Computed values

When MgPb7SSe7 (P3m1) is calculated with r2SCAN meta-GGA (remark: doubtful: the cells may differ in a second way, such as a distortion that only some of them made, so their differences needn't come from the stated change), the lowest optical phonon at the zone centre (negative if imaginary) is 16.90 cm⁻¹.

We ran r2SCAN meta-GGA on KLiPdF6 (P312) and found that its lowest optical phonon at the zone centre (negative if imaginary) is 89.54 cm⁻¹, its mean electronic relative permittivity is 2.244, its long-wavelength refractive index (mean over directions) is 1.498 and its birefringence (extraordinary less ordinary index) is -0.072.